DFT results

At the ωB97M-V//ωB97X-D3(BJ) level, gaseous Rh(acac)(chd)⁻ (anion of: (acetylacetonato)(1,3-cyclohexadiene)rhodium) shows a spin degeneracy of the electronic ground state of 2.
At the ωB97M-V//ωB97X-D3(BJ) level, gaseous MoSCl3⁻ (anion of: trichlorosulfidomolybdenum) shows a spin degeneracy of the electronic ground state of 3.